We ran phonons at Γ and the response to a field (r²SCAN+rVV10) on MgTe₂ in #61 (temperature: 600, bands: hse06, carriers: holes, doping: 19) and found that its DC dielectric constant specified in the AMSET settings is 12.3 and its effective energy of the polar optical phonons is 31 meV.
We ran phonons at Γ and the response to a field (r²SCAN+rVV10) on Ba₂ZrTe₂Se₂ in #55 (temperature: 900, bands: hse06, carriers: electrons, doping: 19) and found that its DC dielectric constant specified in the AMSET settings is 32.5 and its effective energy of the polar optical phonons is 21 meV.
When marcasite-type OsSb₂ (temperature: 300, bands: hse06, carriers: electrons, doping: 19) is calculated with phonons at Γ and the response to a field (r²SCAN), the DC dielectric constant specified in the AMSET settings is 30.0 and the effective energy of the polar optical phonons is 26 meV.
We ran phonons at Γ and the response to a field (r²SCAN+rVV10) on AgBiSe₂ in #227 (temperature: 600, bands: hse06, carriers: electrons, doping: 19) and found that its DC dielectric constant specified in the AMSET settings is 65.4 and its effective energy of the polar optical phonons is 18 meV.
We ran phonons at Γ and the response to a field (r²SCAN) on RbSn3Sb3 in Pnma (temperature: 900, bands: hse06, carriers: electrons, doping: 19) and found that its DC dielectric constant specified in the AMSET settings is 16.0 and its effective energy of the polar optical phonons is 10 meV.
When Cu₃HgZn₂GaSiTe₈ in #3 is calculated with phonons at Γ and the response to a field (r²SCAN), the DC dielectric constant specified in the AMSET settings is 13.9 and the effective energy of the polar optical phonons is 16 meV.
We ran phonons at Γ and the response to a field (r²SCAN+rVV10) on OsInGa₂ in #113 (temperature: 300, bands: hse06, carriers: holes, doping: 19) and found that its DC dielectric constant specified in the AMSET settings is 27.4 and its effective energy of the polar optical phonons is 24 meV.
We ran phonons at Γ and the response to a field (r²SCAN+rVV10) on CdAs₂ in #41 (temperature: 300, bands: hse06, carriers: holes, doping: 19) and found that its DC dielectric constant specified in the AMSET settings is 12.4 and its effective energy of the polar optical phonons is 16 meV.
We ran phonons at Γ and the response to a field (r²SCAN+rVV10) on AgMg₂InSe₄ in #8 and found that its DC dielectric constant specified in the AMSET settings is 9.0 and its effective energy of the polar optical phonons is 24 meV.
We ran phonons at Γ and the response to a field (r²SCAN) on CuAu3Ga2Al2Te8 in P-4 (temperature: 900, bands: hse06, carriers: holes, doping: 19) and found that its DC dielectric constant specified in the AMSET settings is 15.3 and its effective energy of the polar optical phonons is 13 meV.
We ran phonons at Γ and the response to a field (r²SCAN+rVV10) on ordered GaSb₀.₇₅As₀.₂₅ in #121 and found that its DC dielectric constant specified in the AMSET settings is 15.9 and its effective energy of the polar optical phonons is 30 meV.
We ran phonons at Γ and the response to a field (r²SCAN+rVV10) on CuAgAsP3 in P21/c (temperature: 600, bands: hse06, carriers: holes, doping: 19) and found that its DC dielectric constant specified in the AMSET settings is 16.4 and its effective energy of the polar optical phonons is 15 meV.